Computed values

bare Cu(111), surface Cu atom (bonded to 9 Cu, and to Ge of the adsorbate; level with the adsorbate-free surface's top heavy atom) beside reacted Ge(OMe)4 (split into C3H9GeO3 (on Cu) and CH3O (on Cu)), coverage 1.14 per nm² / r2SCAN+rVV10 (remark: other products may be lower) / d_min(Cu–Cu): 2.46 Å / largest bonded Cu–Cu distance: 2.65 Å / d(Cu–Ge_ads): 2.30 Å